| Crystal | Case | Method | Remark | Result |
|---|---|---|---|---|
| bare W(110) | reaction WOCl4 → WOCl3* + Cl* at a full inhibitor layer of butanethiol (bound by BuSH → C4H9S* + ½ H2; 6.1 per nm²), less one molecule per cell,, 1.48 nm² cell, gas at 10 Pa | transition-state theory on optB88-vdW//r²SCAN+rVV10 | not checked against measurements; a lower path may exist; from a constrained structure, not a true saddle; its electronic state is in doubt; the adsorbed precursor is ionized, so this holds only at about one per cell; the inhibitors move aside, over an unknown barrier; the product can fall back, so it assumes a further step that takes 1 s; the rate leaves out the wait in a deeper state, so may be far too fast; the reference layer relaxed to a lower form; the top may be a constrained point on the way into the layer; with estimated vibrations | log10 of the net rate per site in s⁻¹ at 250 °C, ignoring competing reactions -0.7; log10 of the net rate per site in s⁻¹ at 400 °C, ignoring competing reactions -1.5; log10 of the net rate per site in s⁻¹ at 550 °C, ignoring competing reactions -3.7 |
| clean (100) surface of TiN | reaction [C2H5S]* + Ru(tmm)(CO)3 → [C2H5S]Ru(tmm)(CO)2* + CO (Ru(tmm)(CO)3 = tricarbonyl(trimethylenemethane)ruthenium) at a full inhibitor layer of diethyl sulfide (bound by Et2S → C2H5S* + C2H5*; 2.2 per nm²), 1.78 nm² supercell, gas pressure 10 Pa | transition-state theory on optB88-vdW//r²SCAN+rVV10 | not checked against measurements; a higher saddle may lie on the way; an unconfirmed saddle; other bonds change too; the separated products may be too high; with estimated vibrations | log10 of the net rate per site in s⁻¹ at 150 °C, ignoring competing reactions -10.3; log10 of the net rate per site in s⁻¹ at 250 °C, ignoring competing reactions -8.8; log10 of the net rate per site in s⁻¹ at 350 °C, ignoring competing reactions -7.7 |
| amorphous HfO2 with 6.7 OH per nm² | reaction O-[C3H9Si]* + LaCp3 → O-La(C5H5)2* + [C3H9Si]C5H5 (LaCp3 = tris(cyclopentadienyl)lanthanum) at a full inhibitor layer of (dimethylamino)trimethylsilane (bound by SiMe3(NMe2) + H* → SiC3H9* + C2H7N; 2.5 per nm²), 1.19 nm² cell, gas at 10 Pa | transition-state theory on rev-vdW-DF2//r²SCAN+rVV10 | not checked against measurements; one patch of a glass that a learned potential made; with estimated vibrations | log10 of the net rate per site in s⁻¹ at 150 °C, ignoring competing reactions -28.0; log10 of the net rate per site in s⁻¹ at 250 °C, ignoring competing reactions -23.1; log10 of the net rate per site in s⁻¹ at 350 °C, ignoring competing reactions -19.7 |
| bare copper(111) | reaction [C7H5O2]* + HfCl4 → Cl* + [C7H5O2]HfCl3* at a full inhibitor layer of benzoic acid (bound by PhCOOH → C7H5O2* + ½ H2; 5.4 per nm²), less one molecule per cell,, 1.48 nm² supercell, gas pressure 10 Pa | transition-state theory on r²SCAN+rVV10 | not checked against measurements; from a constrained structure, not a true saddle; the top may be a constrained point on the way into the layer; with estimated vibrations | log10 of the net rate per site in s⁻¹ at 150 °C, ignoring competing reactions -8.1; log10 of the net rate per site in s⁻¹ at 250 °C, ignoring competing reactions -6.5; log10 of the net rate per site in s⁻¹ at 350 °C, ignoring competing reactions -5.4 |
| OH-terminated amorphous SiO2 (4.1 OH nm⁻²) | reaction O-H* + CCTBA → O-Co2(CO)6(C6H10·H)* (CCTBA = dicobalt hexacarbonyl tert-butylacetylene) at a full inhibitor layer of (dimethylamino)trimethylsilane (bound by SiMe3(NMe2) + H* → SiC3H9* + C2H7N; 2.8 per nm²), 1.45 nm² supercell, gas pressure 10 Pa | transition-state theory on r²SCAN+rVV10 | not checked against measurements; a structure isn't fully relaxed; from a constrained structure, not a true saddle; one patch of a glass that a learned potential made; other bonds change too; the final products' energy is unknown; the slab has a lower form; with estimated vibrations | log10 of the net rate per site in s⁻¹ at 150 °C, ignoring competing reactions -47.1; log10 of the net rate per site in s⁻¹ at 250 °C, ignoring competing reactions -38.7; log10 of the net rate per site in s⁻¹ at 350 °C, ignoring competing reactions -33.0 |
| bare ruthenium(10-10) | reaction Hf(NMe2)4 → C8H23HfN4* + H* (by C-H scission; Hf(NMe2)4 = tetrakis(dimethylamido)hafnium) at a full inhibitor layer of (dimethylamino)trimethylsilane (bound by SiMe3(NMe2) → SiC5H14N* + ½ H2; 2.2 per nm²), less one molecule per cell,, 0.92 nm² supercell, gas pressure 10 Pa | transition-state theory on optB88-vdW//r²SCAN+rVV10 | not checked against measurements; assumes that the H is carried off; crowded by its periodic images; its electronic state is in doubt; r2SCAN+rVV10's magnetism here may be an artefact; with estimated vibrations | log10 of the net rate per site in s⁻¹ at 150 °C, ignoring competing reactions 3.1; log10 of the net rate per site in s⁻¹ at 250 °C, ignoring competing reactions 2.0; log10 of the net rate per site in s⁻¹ at 350 °C, ignoring competing reactions 0.6 |